DFT results

HSE06 gives InSb (P21/m, monoclinic) an average Fermi velocity of 10.41 10⁵ m/s.
LDA gives ZnPd3 (Pm-3m, cubic) an average Fermi velocity of 3.733 10⁵ m/s.
LDA predicts that CdRh2Ba (R-3m, rhombohedral) (remark: doubtful) has an average Fermi velocity of 2.518 10⁵ m/s.
OFR2 predicts that Al2CuTi (R3m, rhombohedral) (remark: doubtful) has an average Fermi velocity of 3.778 10⁵ m/s.
rSCAN predicts that Zn2PdAg (P4/mmm, tetragonal) (remark: doubtful) has an average Fermi velocity of 10.15 10⁵ m/s.
LDA gives InAg2 (Immm, orthorhombic) (remark: doubtful) an average Fermi velocity of 12.08 10⁵ m/s.
optB88-vdW predicts that VTaNbIr (F-43m) (on the lattice of TiTaNbIr) (remark: doubtful) has an average Fermi velocity of 2.593 10⁵ m/s.
WC gives LaLuO2 (R-3m, rhombohedral) (remark: doubtful) an average Fermi velocity of 4.360 10⁵ m/s.
HSE06 gives Mn3Co (Pm-3m) (remark: doubtful) an average Fermi velocity of 5.312 10⁵ m/s.
r²SCAN+rVV10 predicts that kotulskite (PdTe) (P63/mmc) (+2.4% uniaxial strain along [1-100], other dimensions held) (remark: doubtful) has an average Fermi velocity of 5.743 10⁵ m/s.
PBEsol+D3(BJ) gives Zn3Ba (P4/mmm, tetragonal) (remark: doubtful) an average Fermi velocity of 5.115 10⁵ m/s.
PBEsol predicts that RhTi2 (I4/mmm, tetragonal) (biaxial ε∥ = -3.6%, (001) plane) has an average Fermi velocity of 4.631 10⁵ m/s, a strain-induced change in total energy of 36.67 meV atom⁻¹ and a mean in-plane stress σ∥ (positive = tensile) of -10.85 GPa.
WC gives SnZn (C2/m, monoclinic) (remark: doubtful) an average Fermi velocity of 13.32 10⁵ m/s.
r2SCAN gives WMoAl2 (Pmmm) (remark: doubtful) an average Fermi velocity of 6.409 10⁵ m/s.
HSE06 predicts that CuAg (Pm-3m, cubic) (remark: doubtful) has an average Fermi velocity of 14.77 10⁵ m/s.
LDA predicts that Hf2MnIr (Fm-3m) (remark: doubtful) has an average Fermi velocity of 3.080 10⁵ m/s.
LDA gives InBi (P4/nmm) (remark: doubtful) an average Fermi velocity of 6.641 10⁵ m/s.
HSE06 predicts that IrCu3 (P-6m2) (remark: doubtful) has an average Fermi velocity of 7.529 10⁵ m/s.
HSE06 gives CV2 (P-3m1, trigonal) (uniaxial strain ε = -1.2% along [11-20]) (remark: doubtful) an average Fermi velocity of 2.974 10⁵ m/s.
PBEsol predicts that SrPtSb2 (Cmmm) (remark: doubtful) has an average Fermi velocity of 5.011 10⁵ m/s.
LDA gives Ba3Ca (P4/mmm) (remark: doubtful) an average Fermi velocity of 2.342 10⁵ m/s.
r²SCAN+D3(BJ)-ATM predicts that SnZnPtRh (Pmmm, orthorhombic) (remark: doubtful) has an average Fermi velocity of 9.182 10⁵ m/s.
PBEsol predicts that CsCl-type FeSi (biaxial ε∥ = -1%, (111) plane) (remark: doubtful) has an average Fermi velocity of 1.651 10⁵ m/s.
r²SCAN+rVV10 predicts that PbP (P-3m1, trigonal) has an average Fermi velocity of 8.001 10⁵ m/s.
r2SCAN gives AuPtRhTi (Pmmm, orthorhombic) (with the lattice vectors of ZrRhPtAu) an average Fermi velocity of 2.523 10⁵ m/s.
r2SCAN predicts that ZnLa2Ca (P4/mmm, tetragonal) (remark: doubtful) has an average Fermi velocity of 2.553 10⁵ m/s.
LDA gives TaRuNiAl (F-43m) an average Fermi velocity of 3.292 10⁵ m/s.
PBEsol predicts that GaPdCaBa (R3m, rhombohedral) (remark: doubtful) has an average Fermi velocity of 3.012 10⁵ m/s.
r2SCAN gives InLaAgSr (P4mm, tetragonal) (with the lattice vectors of SrMgLaIn) (remark: doubtful) an average Fermi velocity of 3.188 10⁵ m/s.
BEEF-vdW predicts that YLaMg (I4mm, tetragonal) has an average Fermi velocity of 2.057 10⁵ m/s.
HSE06 gives GaZn2Au (P4/mmm, tetragonal) (remark: doubtful) an average Fermi velocity of 11.86 10⁵ m/s.
HSE06 gives Ag3Pt (Pm-3m, cubic) an average Fermi velocity of 10.51 10⁵ m/s.